Simulation summary

pristine (110) face of NiAl, ordered monolayer of the alkyne C20H38 (R-C≡CH → RCC* + ½ H2, R = octadecyl), Γ = 4.33 molecules nm⁻², 1/cell by rev-vdW-DF2 -> number of gauche bonds in the tails 0 per cell, mean number of bonds to the surface 6 per molecule, mean bond length from the molecule's C to the surface's Al 2.05 Å, mean bond length from the molecule's C to the surface's Ni 2.10 Å